Compound; System; Method; Remark; Mean polar displacement Δ_Zr along a [Å]; Mean polar off-centring of zirconium along the b axis [Å]; Polar displacement parallel to c averaged over zirconium sites [Å]
perovskite BaZrO3 with 1 Al for Zr and 1 interstitial H in 8 formula units; lowest arrangement found, stress-free, space group P1, pseudocubic axes a ≤ b ≤ c; LDA; "not checked against measurements; functionals disagree on whether it's polar; includes local shifts around the defects"; 0.010; 0.001; 0.032